| crystal | system | functional | remark | activation barrier relative to the adsorbed state [eV] |
|---|---|---|---|---|
| mono-H-terminated Ge(111), one H per top-layer Ge | etch step (*Ge)SiBr3 + Br(g) → *Ge• + SiBr4(g) (Br• breaking the last Si-Ge back bond, from the Si side), in-plane supercell area: 1.25 nm2 | rev-vdW-DF2//r²SCAN+rVV10 | r2SCAN+rVV10 missed its lab check on barriers; a barrierless path may exist; its electronic state is in doubt; semilocal DFT tends to lower or remove radicals' barriers; the gas has taken charge in one state, which semilocal DFT tends to put too low | 0.08 |
| hydroxylated α-cristobalite SiO2(101) with 4.9 single silanols per nm² | reaction O-SiH3* + H2O2 → O-SiH2(OH)* + H2O (oxidant's insertion; following O-H* + SiH3(NiPr2) → O-SiH3* + HNiPr2; the grafted Si is bonded to one O of the surface), 1.63 nm² simulation cell | HSE06-D3(BJ)//r²SCAN+rVV10 | not checked against measurements | 1.11 |